DFT results

With DFT (r2SCAN), we obtain for Pb at the Cu Σ3 (111)[1-10] symmetric tilt GB (fcc) (substituting for Cu 2.1 Å from the boundary plane, one solute atom per 0.66 nm²) (remark: this method missed its lab check) a segregation energy relative to a substitutional site in bulk Cu (negative = favorable segregation) of 0.05 eV. With DFT (r2SCAN), we obtain for interfacial Ga in the Cu(111)/Ti-TiN(111) coincidence interface (Ti-terminated TiN) (one solute atom per 0.66 nm², matched at 4:3 surface cells, rotated by 30°, TiN strained by -2.4% and -2.4%) (remark: not checked against measurements; an idealized interface, with no sites tried inside the TiN) an E_seg,min (from a bulk Cu substitutional site, negative if bound) of -0.31 eV. Calculations on Na at the Cu/β-Si3N4 coincidence phase boundary, (111) plane of Cu against (0001) plane of β-Si3N4 (one solute atom per 0.50 nm², matched at 9:1 surface cells, rotated by 0°, Si3N4 strained by -0.3% and -0.3%) with DFT (r2SCAN) (remark: not checked against measurements; an idealized interface, with no sites tried inside the Si3N4) yield an E_seg,min (from a bulk Cu substitutional site, negative if bound) of -1.37 eV.